DFT results

With HSE06, we obtain for a complex of a sulfur dopant on a phosphorus site and a tin dopant on an indium site in InP a transition level above valence band (+2/0) of 1.11 eV and a transition level below conduction band (+2/0) of 0.24 eV.
With HSE06, we obtain for a barium antisite on the copper site in BaCu<sub>6</sub>Ge<sub>2</sub>S<sub>8</sub> (Pbcm, No. 57) (crystallographic site 8e, x/a = 0.44, y/b = 0.59, z/c = 0.55) a transition level above valence band (+1/-1) of 1.66 eV and a transition level below conduction band (+1/-1) of 0.43 eV.